amorphous SiO$_{2}$ with a surface OH density of 4.1 nm⁻², reaction O-H* + Zr(NMe2)4 → O-Zr(NMe2)3* + HNMe2 (first ligand exchange), 1.45 nm² surface cell | HSE06-D3(BJ)//r²SCAN+rVV10 with a ωB97M-V cluster correction (remark: r2SCAN+rVV10 missed its lab check on barriers; a higher saddle may lie on the way; a lower path may exist; one patch of a glass that a learned potential made; other bonds change too; the saddle covers only a later part of the step) | activation barrier (from the start of the path) 0.17 eV | transition-state energy (relative to the separated reactants) -2.50 eV | overall barrier (largest rise from any state to a later one, desorption included) 0.91 eV
Ge(100)-(2×1), with one Br on each dimer atom, etch step (*Ge)2(*GeBr)GeBr + Br(g) → Ge-Br-Ge, with the radical bridging the two atoms whose bond has parted (Br• breaking the Ge-Ge dimer bond), 1.28 nm² cell | r²SCAN+rVV10 (remark: this method missed its lab check on barriers; a barrierless path may exist; semilocal DFT tends to lower or remove radicals' barriers; the saddle may be that of another motion) | activation barrier (from the start of the path) 0.09 eV | reverse barrier 0.61 eV | overall barrier (largest rise from any state to a later one) 0.09 eV
NH$_{2}$/NH-terminated β-Si$_{3}$N$_{4}$(0001) (6.0 and 6.0 nm⁻², respectively), reaction N-WF3(NH2)2* + NH3 → N-WF2(NH2)3* + HF (co-reactant's ligand exchange; following N-H* + WF6 → N-WF5* + HF and then N-WF5* + NH3 → N-WF4(NH2)* + HF and then N-WF4(NH2)* + NH3 → N-WF3(NH2)2* + HF; the grafted W is bonded to one N of the surface; one surface proton has also moved), 1.50 nm² surface cell | r²SCAN+rVV10 (remark: this method missed its lab check on barriers; a higher saddle may lie on the way; other bonds change too) | activation barrier (from the adsorbed state) 1.05 eV | overall barrier (largest rise from any state to a later one, desorption included) 1.90 eV
Si(110):H (1 H per top Si), etch step (*Si)(*SiH)2SiI + HI(g) → (*SiH)2SiI2 + *SiH (HI breaking the Si-Si back bond), 1.25 nm² supercell | rev-vdW-DF2//r²SCAN+rVV10 (remark: r2SCAN+rVV10 missed its lab check on barriers) | activation barrier (from the adsorbed state) 2.27 eV | transition-state energy (relative to the separated reactants) 2.05 eV | reverse barrier 2.39 eV | overall barrier (largest rise from any state to a later one) 2.27 eV